tetragonal Ti6MoCu (space group I4/mmm, #139), (100) surface plane, 4.3 Å thick / DFT-r2SCAN / surface energy 1.87 J/m2
monoclinic Mg2TaN3 (space group C2/m, #12), substitutional zirconium on the tantalum site (Zr_{Ta}), substituted fraction x = 1/6 / DFT (LDA) (remark: doubtful: it includes the strain energy of another functional's geometry) / substitution energy 0.71 eV
Mo8P5 (space group Pm), Sb substituting for P (site 3 of 5), 1 in 10 / DFT (LDA) / density of states within about 0.4 eV of the Fermi level 0.625 states/eV per atom
monoclinic KHCl2 (space group C2/m, #12) / AFQMC / cohesive energy 2.853 eV/atom